First-principles data

r2SCAN run on La4SnSi3 [Cm] finished: B/G = 1.54, P-wave velocity V_P = 4.58 km s⁻¹, shear-wave speed c_s = 2.70 km s⁻¹, Debye sound velocity v_D = 2.99 km s⁻¹, θ_D = 295 K, κ_min = 0.61 W/m·K
r2SCAN run on TiVS3 [P21/m] finished: B/G = 1.45, P-wave velocity V_P = 5.97 km s⁻¹, shear-wave speed c_s = 3.57 km s⁻¹, Debye sound velocity v_D = 3.95 km s⁻¹, θ_D = 453 K, κ_min = 1.1 W/m·K
r2SCAN run on LuZrSb [I4/mmm] (remark: metallic, and in good metals electrons carry most of the heat) finished: B/G = 2.03, P-wave velocity V_P = 4.03 km s⁻¹, shear-wave speed c_s = 2.20 km s⁻¹, Debye sound velocity v_D = 2.45 km s⁻¹, θ_D = 252 K, κ_min = 0.56 W/m·K
r2SCAN run on Na2CdGe2S6 [Cc] finished: B/G = 2.01, P-wave velocity V_P = 3.74 km s⁻¹, shear-wave speed c_s = 2.05 km s⁻¹, Debye sound velocity v_D = 2.28 km s⁻¹, θ_D = 234 K, κ_min = 0.52 W/m·K
r2SCAN run on KBiP4O12 [P21/c] finished: B/G = 1.92, P-wave velocity V_P = 5.02 km s⁻¹, shear-wave speed c_s = 2.78 km s⁻¹, Debye sound velocity v_D = 3.10 km s⁻¹, θ_D = 386 K, κ_min = 1.0 W/m·K
r2SCAN run on ZnBeS2 [P-4m2] finished: B/G = 1.79, P-wave velocity V_P = 6.69 km s⁻¹, shear-wave speed c_s = 3.79 km s⁻¹, Debye sound velocity v_D = 4.21 km s⁻¹, θ_D = 489 K, κ_min = 1.2 W/m·K
r2SCAN run on Sc4Cu3Al [P4/mmm] (remark: metallic, and in good metals electrons carry most of the heat) finished: B/G = 1.93, P-wave velocity V_P = 5.73 km s⁻¹, shear-wave speed c_s = 3.17 km s⁻¹, Debye sound velocity v_D = 3.54 km s⁻¹, θ_D = 404 K, κ_min = 0.99 W/m·K
r2SCAN run on HoWC2 [Pnma] (remark: metallic, and in good metals electrons carry most of the heat) finished: B/G = 1.76, P-wave velocity V_P = 5.69 km s⁻¹, shear-wave speed c_s = 3.23 km s⁻¹, Debye sound velocity v_D = 3.60 km s⁻¹, θ_D = 457 K, κ_min = 1.2 W/m·K
r2SCAN run on TiPdPt6 [P4/mmm] (remark: metallic, and in good metals electrons carry most of the heat) finished: B/G = 2.73, P-wave velocity V_P = 4.56 km s⁻¹, shear-wave speed c_s = 2.26 km s⁻¹, Debye sound velocity v_D = 2.54 km s⁻¹, θ_D = 306 K, κ_min = 0.83 W/m·K
r2SCAN run on Sr2AlTaO6 [P4/mmm] finished: B/G = 1.50, P-wave velocity V_P = 7.29 km s⁻¹, shear-wave speed c_s = 4.33 km s⁻¹, Debye sound velocity v_D = 4.79 km s⁻¹, θ_D = 623 K, κ_min = 1.7 W/m·K
r2SCAN run on YRh2Al9 [I41/amd] (remark: metallic, and in good metals electrons carry most of the heat) finished: B/G = 2.37, P-wave velocity V_P = 6.38 km s⁻¹, shear-wave speed c_s = 3.32 km s⁻¹, Debye sound velocity v_D = 3.71 km s⁻¹, θ_D = 436 K, κ_min = 1.1 W/m·K
r2SCAN run on LaScAs2 [R-3m] (remark: metallic, and in good metals electrons carry most of the heat) finished: B/G = 1.63, P-wave velocity V_P = 5.06 km s⁻¹, shear-wave speed c_s = 2.94 km s⁻¹, Debye sound velocity v_D = 3.26 km s⁻¹, θ_D = 332 K, κ_min = 0.71 W/m·K
r2SCAN run on strontium vanadate chlorapatite (Sr5V3O12Cl) finished: B/G = 1.92, P-wave velocity V_P = 5.06 km s⁻¹, shear-wave speed c_s = 2.81 km s⁻¹, Debye sound velocity v_D = 3.13 km s⁻¹, θ_D = 372 K, κ_min = 0.95 W/m·K
r2SCAN run on Cu6TaNbSe8 [F-43m] finished: B/G = 1.54, P-wave velocity V_P = 3.47 km s⁻¹, shear-wave speed c_s = 2.05 km s⁻¹, Debye sound velocity v_D = 2.27 km s⁻¹, θ_D = 238 K, κ_min = 0.52 W/m·K
r2SCAN run on ScMg2Zr [P4mm] (remark: metallic, and in good metals electrons carry most of the heat) finished: B/G = 1.42, P-wave velocity V_P = 5.73 km s⁻¹, shear-wave speed c_s = 3.45 km s⁻¹, Debye sound velocity v_D = 3.82 km s⁻¹, θ_D = 399 K, κ_min = 0.87 W/m·K
r2SCAN run on Ca3B2N4 [Pnnm] finished: B/G = 1.97, P-wave velocity V_P = 7.87 km s⁻¹, shear-wave speed c_s = 4.33 km s⁻¹, Debye sound velocity v_D = 4.83 km s⁻¹, θ_D = 590 K, κ_min = 1.5 W/m·K